{"formula": "Ni2Pd", "sg": "No. 164", "case": "uniaxial [0001] strain of -1%", "xc": "MEAM (force field)", "energy relative to the unstrained structure [meV atom⁻¹]": 0.986, "uniaxial stress (+ tensile, − compressive) [GPa]": -2.525}